Computed values

Compound & Space group & Case & Method & Remark & Result \\
\hline
amorphous InGaZnO4 & - & O atom (bonded to 2 In and 1 Zn; 3.03 Å from the defect) at interstitial H (charge -1; as H on metal; nearest metals Zn at 1.7 Å, Zn at 1.7 Å, In at 2.6 Å, Ga at 3.3 Å and Zn at 3.3 Å) & r2SCAN & such values missed their lab check; a learned potential made the glass; usually not the lowest form at this charge & C_Q (e²qQ/h) of ¹⁷O 5.29 MHz; quadrupolar asymmetry parameter η_Q 0.40 \\
marcasite-type CuSe2 & - & r²SCAN meta-GGA geometry, axes labelled b, a, c from longest to shortest & r2SCAN + SOC & - & ⟨v_F⟩ 6.00 ×10⁵ m/s \\
Si-Ge bond breaking by OH⁻(aq) in SiGe modeled as a Si(GeH3)(OH)2-GeH3 cluster & - & associative pathway, 3 additional explicit waters, etchant concentration 1 mol/L & PBE0-D3(BJ)/SMD//B3LYP-D4 & this method missed its lab check; ωB97M-V's barriers for Ge and SiGe are far above those from measured etch rates & ΔG‡(25 °C, largest rise from reactants or any earlier minimum) 56.4 kJ/mol; log10(k_Eyring/s⁻¹) per bond at 25 °C with 1 mol/L etchant 2.9 \\
oxygen vacancy with incorporated fluorine near the interface between amorphous HfO2 and the amorphous InGaZnO4 beneath it & - & 6.3 angstroms inside the InGaZnO4 (amorphous) from interface 1 & HSE06 & one site in one model; shallow levels aren't counted & q for E_VBM ≤ E_F ≤ E_CBM in a-InGaZnO4 1 e \\
splitting of chemisorbed CH3CH(CH3)NCCH3 into adsorbed CH3C(CH3)NCCH3 and a hydrogen adatom on Al-terminated θ-CuAl2(001) & - & - & harmonic transition-state theory on rev-vdW-DF2 & this method missed its lab check on barriers & log10 k_f(200 °C) in s⁻¹ 5.3; log10 k_f(300 °C) in s⁻¹ 6.6; log10 k_f(400 °C) in s⁻¹ 7.5; log10(k_rev/s⁻¹) at 300 °C, per site at unit coverages 8.7 \\
an isolated pair of neutral Cr and Sb atoms & - & lowest electronic state found, spin-unrestricted & scalar-relativistic r2SCAN & - & expectation value of S² at a separation of 0.7 Å 0.78; expectation value of S² at a separation of 0.8 Å 0.76; expectation value of S² at a separation of 0.9 Å 0.86; expectation value of S² at a separation of 1 Å 1.13; expectation value of S² at a separation of 1.1 Å 1.16; expectation value of S² at a separation of 1.2 Å 8.77 \\
cation-vacancy-compensated O-doped zinc blende AlN (O on 6.25% of anion sites, vacancies on 2.08% of cation sites) & - & σ = 0, Al47N45O3 supercell & r2SCAN & not checked against measurements & ΔE relative to wurtzite 51.5 meV per formula unit \\
a-Ta2O5 with an OH site density of 4.7 sites/nm² & - & reaction O-H* + HfCl4 → O-HfCl3* + HCl at a full inhibitor layer of (dimethylamino)trimethylsilane (bound by SiMe3(NMe2) + H* → SiC3H9* + C2H7N; 3.9 per nm²), slab cell with a surface area of 1.27 nm² & r2SCAN+rVV10 & not checked against measurements; a higher saddle may lie on the way; an unconfirmed saddle; one patch of a glass that a learned potential made; the slab has a lower form & transition-state energy referenced to the reactants at infinite separation 2.45 eV; barrier height measured from the adsorbed state 2.86 eV; ΔE_TS, inhibited minus uninhibited surface, each at its best site 3.83 eV \\
AlN(10-10), with one NH2 on each top Al and one H on each top N & - & C atom (in C2H5Al; bonded to 3 H and C) of the adsorbed product of the step N-H* + N-AlEt2* → (N)2AlEt* + C2H6 (earlier: AlEt3 monomer binds at N-H and loses Et as C2H6), coverage 1.08 per nm² & r2SCAN+rVV10 & the product may have lower forms & min. C-H bond distance 1.09 Å; longest C–H bond length 1.10 Å; bond length d(C-C) 1.54 Å; height along the surface normal, measured from the adsorbate-free slab's topmost heavy atom 2.2 Å \\
β-Si3N4 & #176 & O–vacancy pair moving on the N sublattice, path: the lowest for long-range travel along one line, charge +2 & HSE06 & a rival form or path lies close; the pair may not be bound; not checked against measurements & volume of migration, defined as +∂E_m/∂p 2.6 Å^3; strain derivative of the migration barrier for biaxial strain in the (001) plane (tensile positive) 114 meV/%; lower limit over orientations of the slope of hopping barrier versus tensile strain, uniaxial loading along [100] -8 meV/%; upper limit over orientations of the slope of hopping barrier versus tensile strain, uniaxial loading along [100] 109 meV/% \\
free pair of neutral xenon and tantalum atoms & - & lowest electronic state found, relative to the separated-atom limit & scalar-relativistic ωB97M-V & not checked against measurements; lacks spin-orbit coupling, which matters here & V(r = 3.25 Å) 0.091 eV; V(r = 3.5 Å) 0.021 eV \\
amorphous In-Zn-O with In:Zn = 1:3 & - & Zn atom (bonded to 4 O; to 5 O without the defect; 2.59 Å from the defect) at an O vacancy (charge 0; the missing O was bonded to 2 In and 2 Zn; nearest metals Zn at 1.5 Å, In at 1.9 Å, In at 2.4 Å, Zn at 2.6 Å and Zn at 3.0 Å) & r2SCAN & not checked against measurements; a learned potential made the glass; it may ionize in a larger cell; includes a lasting rearrangement of the glass; with the core hole its sign may differ & ΔE_B(Zn 1s, initial state) with respect to the pristine-film Zn average -0.09 eV; defect-induced initial-state shift in the Zn 1s binding energy of the same atom 0.20 eV \\
gaseous Si(NH2)4 & - & name: tetraaminosilane & ωB97X-D3(BJ) & - & charge on the Si atom from Hirshfeld population analysis (HPA) 0.46 e; Hirshfeld charge on each NH2 ligand -0.11 e \\
NH2 adsorbed on Mo/N-terminated β-Mo2N(001) & - & - & RPBE//rev-vdW-DF2 & the same calculation in rev-vdW-DF2 missed its lab check & reaction energy of formation from gaseous NH3 and gaseous H2 -0.49 eV \\
amorphous oxide with a metal composition of In:Ga:Zn = 5:1:3 & - & In atom (neighbours O at 2.07, 2.08, 2.12 and 2.15 Å; nearest metal Zn at 3.04 Å; 2.39 Å from the defect) at an O vacancy (charge +2; the missing O was bonded to 2 In and 1 Zn; nearest metals Zn at 2.0 Å, In at 2.4 Å, In at 2.5 Å, In at 3.4 Å and In at 3.5 Å) & r2SCAN ΔSCF & not checked against measurements; a learned potential made the glass; without the cell's charged background, about 0.2 eV higher per unit of positive charge & ΔE_B(In 3d) with respect to the pristine-film In average 0.76 eV \\
surface reaction Ru(CH2CHCH2)* + O* ⟶ Ru(CH2CHCH)* + OH* on the Ru(0001) slab & - & - & r2SCAN+rVV10//rev-vdW-DF2 & the same calculation in rev-vdW-DF2 missed its lab check & activation energy relative to the separately adsorbed reactants 1.69 eV \\